DFT results

When the (01-1) CoPd7S2 surface (P1) is calculated with r2SCAN meta-GGA, the surface energy is 1.21 J/m2.
When TiTaMoAu (P4/nmm) is calculated with r2SCAN meta-GGA, the density is 12.94 g/cm³, the cohesive energy is 5.67 eV/atom and the states at Fermi level is 0.864 per eV per atom.
We ran r2SCAN+rVV10 on CsRb2AuPb2Sn2 (Pmmn) and found that its bulk modulus is 17 GPa.
When Ba2Sr3O5 (R-3m) is calculated with r2SCAN meta-GGA, the density is 5.47 g/cm³, the energy above competing phases is 22 meV/atom and the cohesive energy is 5.23 eV/atom.
We ran r2SCAN+U on VO (P21212) and found that its magnetic moment is 0.00 μB/atom.
When the (10-10) Mg19P2N10Te surface (P6_3/mmc) is calculated with r2SCAN meta-GGA, the surface energy is 1.09 J/m2.
We ran r2SCAN+U on Nb2MoO6 (P2/c) and found that its density is 5.84 g/cm³ and its energy above competing phases is 72 meV/atom.
When U2ReIr3 (P63/mmc) is calculated with r2SCAN meta-GGA, the shear modulus is 73 GPa and the Young's modulus is 198 GPa.
We ran r2SCAN meta-GGA on ZrMn2Ga2 (I4/mmm) and found that its theoretical band gap is 0.00 eV.
When BaTcO3 (Pm-3m) is calculated with GGA-PBEsol, the magnetic moment is 0.00 μB/atom.
When Au5SbS4 (P-1) is calculated with r2SCAN+rVV10, the volume is 22.5 Å³/atom.
We ran r2SCAN+U on Hf2TiO5 (Amm2) and found that its volume is 13.6 Å³/atom.
When LiAsSe2 (Cc) is calculated with r2SCAN meta-GGA, the formation energy is -0.64 eV/atom.
We ran r2SCAN+rVV10 on Cr2CuAs2 (P4/nmm) and found that its largest atomic moment is 3.10 μB, its magnetisation is 0.00 T, its size of the spin polarisation at Fermi level is 0.00 % and its lead of parallel spins over the best other order is -122 meV per magnetic atom.
We ran r2SCAN meta-GGA on Ca7Ni13 (Cmcm) and found that its formation energy is -0.10 eV/atom.
We ran r2SCAN meta-GGA on MgAl2SiO6 (Pnma) and found that its formation energy is -3.15 eV/atom.